DFT results

- 3C-silicon carbide [F-43m], silicon-on-carbon antisite defect, 3C polytype, charge +1, spin 1/2, about Cs symmetry, nucleus: Si with 3 C at 1.85 Å and 1 Si at 2.24 Å, 2.24 Å from the atom with the most spin: r2SCAN on HSE06 geometries (remark: the isotropic part lacks core polarization) ²⁹Si a_iso -14.0 MHz, axial component b of the ²⁹Si hyperfine tensor (A∥ = a + 2b) -19.8 MHz